{"formula": "CaCu2Sn2", "sg": "C2/m", "xc": "r2SCAN", "remark": "without LO-TO splitting", "highest phonon wavenumber at q = 0 (without LO–TO splitting) [1/cm]": 218}
{"formula": "As2KMg4P", "sg": "P4/mmm, tetragonal", "xc": "mBJ", "remark": "doubtful", "electron band mass [m_e]": 0.46}
{"formula": "CN5Ta6", "sg": "P-31m, trigonal", "xc": "vdW-DF-cx", "computed VBM–CBM gap [eV]": 0.00}
{"formula": "Au2Ge2MgSr", "sg": "P-3m1, trigonal", "xc": "SCAN", "formation energy per atom [eV per atom]": -0.71}
{"formula": "BaScAgS2Se", "sg": "Cmcm", "case": "at 2 GPa", "xc": "r2SCAN", "remark": "without LO-TO splitting", "highest phonon wavenumber at q = 0 (without LO–TO splitting) [1/cm]": 314}
{"formula": "AlInN4Sc2", "sg": "R-3m, rhombohedral", "xc": "optB86b-vdW", "electron band mass [m_e]": 0.54}
{"formula": "CuPt-ordered AlInP2", "case": "P = 1.5 GPa", "xc": "PBEsol", "atomic volume [Å^3/atom]": 22.4}
{"formula": "AlCaRh", "sg": "P-62m, hexagonal", "xc": "PBEsol", "frequency of the lowest Γ-point optical mode (negative values denote imaginary frequencies) [1/cm]": 104.2, "ab-plane electron-phonon resistivity at 300 K [uOhm cm]": 24.19, "ρ_ph(300 K) along c [uOhm cm]": 28.03, "e-ph coupling constant": 0.307, "electron mean free path at 300 K [nm]": 8.099}
{"formula": "AgAl2Cu", "sg": "I-4m2, tetragonal", "xc": "r2SCAN", "basal-plane resistivity scaling figure of merit (ρ_0λ) [10⁻¹⁶ Ω m²]": 7.855}
{"formula": "AgTaO3 (silver tantalate)", "sg": "R-3c, rhombohedral", "xc": "r2SCAN", "direction-averaged optical dielectric constant": 5.937, "directionally averaged long-wavelength refractive index": 2.437, "birefringence Δn (n_e − n_o)": -0.003}
{"formula": "CsF4K2Tl", "sg": "Cm, monoclinic", "xc": "r2SCAN", "electron band mass [m_e]": 0.89}
{"formula": "CdMgS3Zn", "sg": "P3m1, trigonal", "xc": "HSE06", "computed minimum direct band gap [eV]": 2.701}
{"formula": "Li5PS", "sg": "P4/mmm", "xc": "HSE06", "unit cell dimension a [angstrom]": 4.045, "length of lattice vector c [angstrom]": 5.961, "crystallographic density D_x [g/cm^3]": 1.664, "nearest-neighbor distance averaged over all atoms [angstrom]": 2.484}
{"formula": "Cu5Rh", "sg": "Cmmm, orthorhombic", "xc": "PBEsol", "elastic Debye temperature θ_D [K]": 356.5}
{"formula": "AsSbSc2", "sg": "R-3m, rhombohedral", "xc": "r2SCAN", "elastic Debye temperature θ_D [K]": 355.7}
{"formula": "MgRhZn", "sg": "I4mm, tetragonal", "xc": "PBEsol", "formation energy per atom [eV per atom]": -0.38}
{"formula": "Cu2GeCl6", "sg": "R-3", "xc": "TM", "electron band mass [m_e]": 0.46}
{"formula": "SnHgSe2", "sg": "R3m", "xc": "LDA", "bulk modulus K [GPa]": 22}
{"formula": "Ta5Rh", "sg": "P4/mmm", "case": "+2% biaxial strain in the (001) plane", "xc": "HSE06", "computed VBM–CBM gap [eV]": 0.00}
{"formula": "Sr2GeO4 (strontium orthogermanate)", "sg": "Ama2, orthorhombic", "xc": "r2SCAN+D3(BJ)", "low-frequency dielectric constant": 12.1}
{"formula": "AgCo3Ni2", "sg": "P4/mmm, tetragonal", "xc": "MACE-MPA-0 (machine-learned potential)", "Hill shear modulus [GPa]": 83.31, "Young's modulus E in the Hill approximation [GPa]": 216.3, "elastic stiffness coefficient c11 [GPa]": 325.8, "elastic stiffness coefficient c12 [GPa]": 72.03, "elastic stiffness coefficient c13 [GPa]": 138.3, "elastic stiffness coefficient c33 [GPa]": 261.9}
{"formula": "Rb2NaAgTiSe4", "sg": "C222", "xc": "rMS-RPBEl", "atomic volume [Å^3/atom]": 34.4}
{"formula": "Y3AlN", "sg": "Pm-3m", "xc": "OFR2", "computed VBM–CBM gap [eV]": 0.00}
{"formula": "CaGaRhSr", "sg": "R3m, rhombohedral", "xc": "SevenNet-l3i5 (machine-learned potential)", "Hill shear modulus [GPa]": 8.14, "Young's modulus E in the Hill approximation [GPa]": 22.17, "elastic stiffness coefficient c11 [GPa]": 62.84, "elastic stiffness coefficient c12 [GPa]": 48.41, "elastic stiffness coefficient c13 [GPa]": 9.59, "elastic stiffness coefficient c33 [GPa]": 25.62}
{"formula": "CdCl3ISr", "sg": "R3m, rhombohedral", "xc": "r2SCAN", "frequency of the lowest Γ-point optical mode (negative values denote imaginary frequencies) [1/cm]": 19.61, "direction-averaged optical dielectric constant": 3.150, "directionally averaged long-wavelength refractive index": 1.775, "birefringence Δn (n_e − n_o)": -0.143}
{"formula": "F6KNa3Rb2", "sg": "C2, monoclinic", "xc": "HSE06", "formation energy per atom [eV per atom]": -2.73}
{"formula": "Ge2HfV2Zr", "sg": "I4mm, tetragonal", "xc": "HSE06", "average DOS within approximately ±0.2 eV of the Fermi level [states/eV per atom]": 0.361, "Hill shear modulus [GPa]": 88.32, "Young's modulus E in the Hill approximation [GPa]": 224.7, "elastic stiffness coefficient c11 [GPa]": 222.3, "elastic stiffness coefficient c12 [GPa]": 168.5, "elastic stiffness coefficient c13 [GPa]": 92.57}
{"formula": "Ca4ClIN2", "sg": "R-3m, rhombohedral", "case": "+2.4% biaxial strain in (11-20), no Poisson relaxation", "xc": "HSE06", "remark": "without LO-TO splitting", "highest phonon wavenumber at q = 0 (without LO–TO splitting) [1/cm]": 479}
{"formula": "Cs2O5P2S", "sg": "Imm2, orthorhombic", "case": "-2% isotropic strain within the (001) plane", "xc": "r2SCAN", "d_max from S to its first coordination shell [angstrom]": 2.137, "perpendicular strain ε_⊥ along the (001) normal [%]": 1.697}
{"formula": "AlHfInSc", "sg": "I4/mmm, tetragonal", "xc": "PBEsol", "average DOS within approximately ±0.2 eV of the Fermi level [states/eV per atom]": 0.945, "Hill shear modulus [GPa]": 49.71, "Young's modulus E in the Hill approximation [GPa]": 126.8, "elastic stiffness coefficient c11 [GPa]": 152.8, "elastic stiffness coefficient c12 [GPa]": 48.13, "elastic stiffness coefficient c13 [GPa]": 75.84}
{"formula": "CCoMgNi2", "sg": "P4/mmm, tetragonal", "xc": "r2SCAN", "remark": "doubtful: the cells may be in different spin or electronic states, so their differences needn't come from the stated change", "average DOS within approximately ±0.4 eV of the Fermi level [states/eV per atom]": 0.602, "E_mix (ref. Co3MgC and Ni3MgC, both Pm-3m) [meV atom⁻¹]": 0.149}
{"formula": "Ba2O6TaTl", "sg": "Fm-3m, cubic", "xc": "r2SCANh", "computed VBM–CBM gap [eV]": 3.82}